- Ca₂Zn₂PS₂Cl (space group Imm2): OFR2 (remark: doubtful: it includes the strain energy of another functional's geometry) energy of mixing from Ca4PS2Cl and Zn4PS2Cl in the I4/mmm structure 41.99 meV/atom